## β-trisilicon tetranitride, C_Si-C_Si associate, charge -2, Cs symmetry, atom: one of the defect's two C, with 3 N and 1 C as neighbours
r2SCAN results
remark: further local modes may be missing
single-atom (Einstein) wavenumber (stiffest axis, with all other atoms held): 990 cm-1
single-atom (Einstein) wavenumber (middle axis, with all other atoms held): 863 cm-1
single-atom (Einstein) wavenumber (softest axis, with all other atoms held): 787 cm-1